First-principles data

When Co₅Ge (space group Cmmm) is calculated with GGA-PBEsol, the net magnetic moment μ is 1.00 μB/atom.

When CrNiGe (space group P63/mmc) is calculated with mBEEF (remark: not the ground state), the net magnetic moment μ is 1.11 μB/atom.